Crystal	Space group	Theory	Result
ScHfCoSi<sub>2</sub>	C2/m	r2SCAN	ρ × λ (worst axis) 38.9 ×10⁻¹⁶ Ω m²; charge-current spin polarization P<sub>j</sub> 19 %
CsGdTe<sub>2</sub>	R-3m	r2SCAN+rVV10	electron DOS mass m<sub>de</sub> 0.95 mₑ; effective density of states for electrons at T = 300 K 2.3e+19 cm⁻³; energy of the next same-spin conduction band above the lowest conduction band 0.20 eV; hole effective mass m<sub>h</sub>* 0.62 mₑ; m<sub>h</sub>* (DOS) 1.2 mₑ; hole effective density of states (Nv) at 300 K 3.2e+19 cm⁻³
Ni<sub>3</sub>AgSi<sub>6</sub>	R-3m	r2SCAN	calculated band gap 0.00 eV
Tl<sub>2</sub>CaFeCl<sub>6</sub>	P2<sub>1</sub>/c	r2SCAN+U+rVV10	EFG tensor eigenvalue V<sub>zz</sub> for Tl 3.83 ×10²¹ V/m²; (V<sub>xx</sub> − V<sub>yy</sub>)/V<sub>zz</sub> at the Tl site 0.90; EFG tensor eigenvalue V<sub>zz</sub> for Ca 0.64 ×10²¹ V/m²; (V<sub>xx</sub> − V<sub>yy</sub>)/V<sub>zz</sub> at the Ca site 0.64; modulus of the calcium nuclear quadrupole coupling e²Qq/h 0.634 MHz; highest-frequency Ca NQR line 0.130 MHz
VMnFe<sub>14</sub>	Cmmm	r2SCAN	ρ × λ (worst axis) 12.6 ×10⁻¹⁶ Ω m²; charge-current spin polarization P<sub>j</sub> 49 %
Y<sub>2</sub>Fe	C2/m	r2SCAN	n(Y 4d) per atom summed over filled states 2.1; occupied Y 4d band centre relative to E<sub>F</sub> -1.36 eV; n(Fe 3d) per atom summed over filled states 6.8; occupied Fe 3d band centre relative to E<sub>F</sub> -2.32 eV
Rb5AuCl4	I4/mmm	r2SCAN+rVV10 shifted to the HSE06 gap	long-wavelength refractive index 1.70; ion-clamped dielectric constant 2.88; optical constant n at 589 nm 1.75; long-wavelength Δn 0.022; 589 nm birefringence 0.040; constringence 15
Zr<sub>4</sub>CS<sub>5</sub>	C2/m	r2SCAN	bulk modulus K 81 GPa
La5Si2BO13	Pm	r2SCAN	E_above_hull 5 meV/atom; cohesive energy per atom 6.97 eV atom⁻¹; calculated density 5.63 g/cm3
La<sub>2</sub>Ru<sub>7</sub>B<sub>8</sub>	P4<sub>2</sub>/m	r2SCAN	enthalpy of formation -0.57 eV atom⁻¹
CH₈BeF₄LiNO	P2₁/c	r2SCAN+rVV10	linear pressure coefficient of E<sub>g</sub> 203 meV/GPa; calculated V(dE_g/dV) -4.06 eV; calculated dE_g^dir/d ln V -4.62 eV; B 20.0 GPa
V<sub>3</sub>AlC	Cmcm	r2SCAN	average volume per atom 12.2 Å^3/atom